First-principles data

When monoclinic K6Au2IBr3 in C2 is calculated with MS-B86bl, the calculated bandgap energy is 3.71 eV.